First-principles data

* Rh4Sn3Bi in Pm, 119Sn Mössbauer spectrum: r²SCAN average isomer shift relative to CaSnO3 or SnO2 1.75 mm/s
* orthorhombic Ag3MgSr4 in No. 25: r²SCAN ε2 at 0.5 eV excluding the intraband (Drude) term 69, ε2 at 0.75 eV excluding the intraband (Drude) term 49, ε2 at 1 eV excluding the intraband (Drude) term 27, ε2 at 1.25 eV excluding the intraband (Drude) term 18, ε2 at 1.5 eV excluding the intraband (Drude) term 12, ε2 at 2 eV excluding the intraband (Drude) term 6.4
* Bi2CoTiO6 in Pm: HSE06 theoretical bandgap energy 2.34 eV
* hexagonal In2IrMg6 in No. 189: r²SCAN Ir 5d partial density of states at the Fermi level per eV per Ir atom 0.22, In 5s partial density of states at the Fermi level per eV per In atom 0.058, In 5p partial density of states at the Fermi level per eV per In atom 0.59
* Ti20Ge9Sb3 in Pm: r²SCAN 3d-projected electron count per Ti site in the occupied bands 3.0, titanium 3d band centre (filled states only, Fermi level at zero) -1.68 eV, 4s-projected electron count per Ge site in the occupied bands 1.4, germanium 4s band centre (filled states only, Fermi level at zero) -9.25 eV, 4p-projected electron count per Ge site in the occupied bands 3.2, germanium 4p band centre (filled states only, Fermi level at zero) -3.20 eV
* cubic CeLiRb2I6 in No. 225: r²SCAN+U average atomic basin volume of rubidium from Bader analysis 36.0 Å3, average atomic basin volume of lithium from Bader analysis 4.2 Å3, average atomic basin volume of cerium from Bader analysis 21.8 Å3, average atomic basin volume of iodine from Bader analysis 57.1 Å3
* rhombohedral InNb2C in No. 166: r²SCAN Nb-site Vzz 2.88 ×10²¹ V/m², niobium electric field gradient (EFG) asymmetry parameter 0.00, modulus of the niobium nuclear quadrupole coupling e²Qq/h 22.3 MHz, highest ν_NQR(Nb) 3.72 MHz, In-site Vzz -23.7 ×10²¹ V/m², indium electric field gradient (EFG) asymmetry parameter 0.00
* monoclinic YNaSiS4 in No. 11: r²SCAN closest Si–S contact distance 2.09 Å, closest Y–S contact distance 2.73 Å, closest Na–S contact distance 2.88 Å
* cubic Au7Rh in No. 225: r²SCAN bulk modulus B 163 GPa
* rhombohedral ZnAuCu2Y4 in No. 166: r²SCAN DOS at EF with SOC 0.58 per eV per atom
* CuV4S8 in F-43m: r²SCAN free-carrier plasma frequency 1.43 eV, √⟨v_F²⟩ 1.31 ×10⁵ m/s, figure of merit ρ0λ 37.7 ×10⁻¹⁶ Ω m², spin polarization of the current 25 %
* triclinic Nb3Y11O24 in No. 1: r²SCAN shifted to the HSE06 gap n(0) 2.01, ε_inf 4.05, n at 589 nm 2.05, optical anisotropy Δn in the long-wavelength limit 0.053, refractive-index anisotropy at 589 nm 0.058, Abbe number 35